First-principles data

According to HSE06 on r2SCAN geometries, an O atom (bonded to 1 Ga and 3 Zn; 2.58 Å from the defect) at interstitial H (charge -1; as H on metal; nearest metals Zn at 1.7 Å, Zn at 1.7 Å, Ga at 2.6 Å, Ga at 3.0 Å and Zn at 3.6 Å) in amorphous 1:3:2 indium-gallium-zinc oxide (remark: such values missed their lab check; a learned potential made the glass; usually not the lowest form at this charge) has a nuclear quadrupole coupling constant C_Q of ¹⁷O of 2.57 MHz.

At the LAK on r2SCAN geometries level, an O atom (bonded to 3 Ga; 1.81 Å from the defect) at interstitial H (charge +1; as a hydroxyl; nearest metals Ga at 2.4 Å, Ga at 2.5 Å, Ga at 2.8 Å, Ga at 3.0 Å and Ga at 3.1 Å) in amorphous-phase Ga2O3 (remark: such values missed their lab check; a learned potential made the glass; includes a lasting rearrangement of the glass) shows a nuclear quadrupole coupling constant C_Q of ¹⁷O of -4.27 MHz.

At the HSE06 on r2SCAN geometries level, an O atom (bonded to 4 Zn; 3.08 Å from the defect) at an O vacancy holding two H (charge +2; as one H on metal and a hydroxyl; the missing O was bonded to 1 Ga and 3 Zn; nearest metals Ga at 1.7 Å, Zn at 2.1 Å, Zn at 2.1 Å, Zn at 2.3 Å and Zn at 3.4 Å) in amorphous GaZnO_x (Ga/Zn = 1/5) (remark: such values missed their lab check; a learned potential made the glass) shows a nuclear quadrupole coupling constant C_Q of ¹⁷O of -1.38 MHz.

At the r2SCAN level, an O atom (bonded to 1 Ga and 2 Zn; 2.98 Å from the defect) at an O vacancy (charge 0; the missing O was bonded to 2 Ga and 1 Zn; nearest metals Ga at 1.3 Å, Ga at 1.5 Å, Zn at 3.1 Å, Ga at 3.9 Å and In at 3.9 Å) in low-density a-InGaZnO4 (ρ = 5.24 g/cm³) (remark: such values missed their lab check; a learned potential made the glass) shows a nuclear quadrupole coupling constant C_Q of ¹⁷O of 4.67 MHz and an asymmetry parameter of the nuclear quadrupole interaction of 0.58.

According to r2SCAN, an O atom (bonded to 3 In and 1 Zn; 3.46 Å from the defect) at an O vacancy (charge +2; the missing O was bonded to 2 In and 2 Zn; nearest metals Zn at 2.3 Å, Zn at 2.3 Å, In at 2.7 Å, In at 3.0 Å and Zn at 3.0 Å) in amorphous InZnO_x (In/Zn = 1/2) (remark: such values missed their lab check; a learned potential made the glass) has a nuclear quadrupole coupling constant C_Q of ¹⁷O of 1.68 MHz and an asymmetry parameter of the nuclear quadrupole interaction of 0.51.

According to r2SCAN, an O atom (bonded to 2 Ga and 1 Zn; to 2 Ga and 2 Zn without the defect; 3.10 Å from the defect) at interstitial H (charge -1; as H on metal; nearest metals In at 1.8 Å, Ga at 1.9 Å, Ga at 2.7 Å, Ga at 3.2 Å and In at 3.2 Å) in amorphous In-Ga-Zn oxide (In:Ga:Zn = 2:1:1) (remark: such values missed their lab check; a learned potential made the glass; the structure isn't a minimum in HSE06; usually not the lowest form at this charge; includes a lasting rearrangement of the glass) has a nuclear quadrupole coupling constant C_Q of ¹⁷O of 4.96 MHz and an asymmetry parameter of the nuclear quadrupole interaction of 0.30.

According to HSE06 on r2SCAN geometries, an O atom (bonded to 1 Ga and 2 Zn at 1.81 to 2.02 Å) in amorphous Ga-Zn oxide (Ga:Zn = 1:1) (defect-free, quenched sample 3) (remark: such values missed their lab check; a learned potential made the glass) has a nuclear quadrupole coupling constant C_Q of ¹⁷O of 3.49 MHz.

According to HSE06 on r2SCAN geometries, an O atom (bonded to 3 In; 3.64 Å from the defect) at interstitial H (charge -1; as a hydroxyl; nearest metals Ga at 2.3 Å, In at 2.7 Å, Zn at 2.7 Å, In at 2.9 Å and In at 3.0 Å) in amorphous 2:1:3 indium-gallium-zinc oxide (remark: such values missed their lab check; a learned potential made the glass; the structure isn't a minimum in HSE06; it may ionize in a larger cell; metals trap two of the electrons, and in HSE06 such forms are almost never as stable as charge +1; the sign means little, as η is near 1) has a nuclear quadrupole coupling constant C_Q of ¹⁷O of -4.57 MHz.